tetragonal LaGaAlH (I4$_1$md), element: H; r²SCAN; binding energy averaged over all H atoms in the crystal: 0.63 eV/atom; relative volume increase over the lattice with all hydrogen extracted: -2.7 %; ΔE vs. competing phases (all H extracted): 17 meV per atom; absolute H-induced volumetric strain relative to the emptied crystal: 2.7 %; avg. E$_{bind}$(H): 0.63 eV
hexagonal Ni$_3$InH (P6$_3$/mmc), element: H; r²SCAN; binding energy averaged over all H atoms in the crystal: 0.33 eV/atom; relative volume increase over the lattice with all hydrogen extracted: 2.9 %; ΔE vs. competing phases (all H extracted): 54 meV per atom; absolute H-induced volumetric strain relative to the emptied crystal: 2.9 %; avg. E$_{bind}$(H): 0.33 eV
La4Al5Si3H4 (Pmm2), element: H; r²SCAN; binding energy averaged over all H atoms in the crystal: 0.16 eV/atom; relative volume increase over the lattice with all hydrogen extracted: 0.0 %; ΔE vs. competing phases (all H extracted): 3 meV per atom; absolute H-induced volumetric strain relative to the emptied crystal: 0.0 %; avg. E$_{bind}$(H): 0.16 eV